{"compound": "SnGeSi₄", "space_group": "P3m1, no. 156", "method": "GGA-PBEsol", "atomic volume [Å³/atom]": 22.6}
{"compound": "Hf₄C₂SbTe", "space_group": "P6̄m2, no. 187", "method": "rVV10", "electronic density of states near the Fermi level (within about 0.2 eV) [states/eV per atom]": 0.346}
{"compound": "Mg₄Hg₃S₆Se", "space_group": "R3m, no. 160", "system": "under 1 GPa pressure", "method": "HSE", "atomic volume [Å³/atom]": 24.1}
{"compound": "GeTi₃C₃Sn", "space_group": "Amm2, no. 38", "method": "r²SCAN", "formation enthalpy [eV per atom]": 0.16}
{"compound": "NbMo3", "space_group": "P4/mmm", "method": "r²SCAN", "ρ [g/cm^3]": 9.757, "mean nearest-neighbor separation [Å]": 2.751, "a [Å]": 3.186, "lattice constant c [Å]": 6.385, "avg. NN distance at the Nb site (8 neighbors) [Å]": 2.781}
{"compound": "Fe₃PdO", "space_group": "Pm3̄m, no. 221", "method": "HSE12", "net spin moment [μB per atom]": 2.09}
{"compound": "CaCo2SiSb", "space_group": "I4mm", "method": "r²SCAN", "electronic density of states near the Fermi level (within about 0.2 eV) [states/eV per atom]": 0.538}
{"compound": "NbSiSb", "space_group": "P4/nmm", "method": "optB88-vdW", "theoretical electronic band gap [eV]": 0.00}
{"compound": "InGaAsSb", "space_group": "P4̄m2, no. 115", "method": "GGA-PBEsol", "formation enthalpy [eV per atom]": -0.13}
{"compound": "Ti₂WCu", "space_group": "P4/mmm, no. 123", "method": "WC", "electronic density of states near the Fermi level (within about 0.2 eV) [states/eV per atom]": 0.967, "mean Fermi speed [10⁵ m/s]": 3.296}
{"compound": "3R-tantalum(IV) sulfide", "system": "uniaxial ε_[0001] = -3%, ε_⊥ = 0", "method": "r²SCAN+D3(BJ)", "electronic density of states near the Fermi level (within about 0.2 eV) [states/eV per atom]": 0.747, "mean Fermi speed [10⁵ m/s]": 2.719, "strain energy per atom [meV/atom]": 3.292, "σ (uniaxial, tension positive) [GPa]": -1.992}
{"compound": "Ni₂CuIn", "space_group": "P4/mmm, no. 123", "method": "DFT-LDA", "formation enthalpy [eV per atom]": -0.11}
{"compound": "Ca₄P₂IBr", "space_group": "P2/m, no. 10", "method": "GGA-PBEsol", "bulk elastic modulus [GPa]": 37}
{"compound": "RbNaCd₂P₂", "space_group": "P4mm, no. 99", "method": "r²SCAN+D4", "remark": "doubtful", "m_h* (harmonic average over directions) [m_0]": 0.548}
{"compound": "Zr₂MoAu", "space_group": "P4/mmm, no. 123", "method": "HISS", "theoretical electronic band gap [eV]": 0.00}
{"compound": "InGa3S2Te4", "space_group": "P1", "method": "PET-OMat-S (machine-learned potential)", "atomic volume [Å³/atom]": 31.6}